Computed values

compound, system, functional, remark, quadrupole coupling C_Q of ¹⁷O [MHz], field-gradient asymmetry η
reduced-density amorphous InGaZnO4 (ρ = 4.75 g cm⁻³), "O atom (bonded to 2 In and 1 Ga at 1.93 to 2.10 Å), pristine structure from quench run 3", r2SCAN meta-GGA, such values missed their lab check; a learned potential made the glass, 5.48, 0.27